rev-vdW-DF2 gives the reaction cyclo[CH(SiH3)CHCHCHCH]* → (Cp)* + SiH3* on Si-terminated MnP-type RhSi(011) (axes b < a < c) (remark: this method missed its lab check; a pose with a barely broken bond is lower; it probably has a faster way to split; only an estimate, as no saddle converged) an activation barrier from the adsorbed reactant of 0.37 eV.
RPBE predicts that Ti–Si vacancy pair in TiSi (titanium silicide) in No. 62 (remark: the same calculation in r2SCAN missed its lab check on diffusion in compounds) has an effective formation energy (stoichiometric crystal at 300 °C) of 3.40 eV.
r2SCAN-D4//PBE0-D3(BJ) predicts that the gas-phase reaction InMe2(SiMe3) → InMe2 + SiMe3 (remark: not checked against measurements) has a bond dissociation enthalpy at 298 K of 232.5 kJ/mol.
r2SCAN predicts that an O atom (bonded to 2 In and 1 Ga; 2.65 Å from the defect) at interstitial H (charge -1; as a hydroxyl; nearest metals Zn at 2.4 Å, Ga at 2.4 Å, Ga at 2.5 Å, In at 2.7 Å and Zn at 2.7 Å) in InGaZnO₄ quenched into the amorphous state at 270 K ps⁻¹ (remark: not checked against measurements; a learned potential made the glass; the structure isn't a minimum in HSE06; it may ionize in a larger cell; metals trap two of the electrons, and in HSE06 such forms are almost never as stable as charge +1; without the cell's charged background, about 0.2 eV higher per unit of positive charge; with the core hole its sign may differ) has an initial-state O 1s binding-energy shift (relative to its element's mean in the defect-free film) of -0.17 eV and an initial-state O 1s binding-energy shift (relative to the same atom without the defect) of 0.07 eV.
HSE06 gives interstitial Ru in cubic Y2O3 in Ia-3 a distance from the Ru atom to its nearest neighbour, O (charge +5) of 1.96 Å, a distance from the Ru atom to its nearest neighbour, O (charge +4) of 1.95 Å, a distance from the Ru atom to its nearest neighbour, O (charge +3) of 2.09 Å, a distance from the Ru atom to its nearest neighbour, O (charge +2) of 2.17 Å, a distance from the Ru atom to its nearest neighbour, O (charge +1) of 2.20 Å and a distance from the Ru atom to its nearest neighbour, O (charge 0) of 2.39 Å.
rev-vdW-DF2//r2SCAN+rVV10 predicts that NH3 adsorbed on a full inhibitor layer of acetic acid (bound by AcOH → C2H3O2* + ½ H2; 6.7 per nm²) on pristine Cu(111) (1.48 nm² cell) (remark: r2SCAN+rVV10 missed its lab check on layers' densities and losses; includes a rearrangement of the surface) has a molecular adsorption energy (negative if bound) of -0.33 eV.
PBE0-D3(BJ)//ωB97X-D3(BJ) gives the gas-phase ion-pair formation e⁻ + Co(NMe2)2 → Co(NMe2)⁺ + NMe2⁻ + e⁻ (remark: not checked against measurements) a thermochemical threshold energy at 0 K of 9.15 eV.
LAK on r2SCAN geometries predicts that an O atom (bonded to 2 In and 1 Ga; 3.51 Å from the defect) at interstitial H (charge +1; as a hydroxyl; nearest metals Ga at 2.3 Å, Ga at 2.5 Å, Zn at 2.7 Å, Ga at 3.3 Å and In at 3.3 Å) in a-InGaZnO (In:Ga:Zn = 2:1:2) (remark: such values missed their lab check; a learned potential made the glass; includes a lasting rearrangement of the glass) has a quadrupole coupling C_Q of ¹⁷O of 4.60 MHz.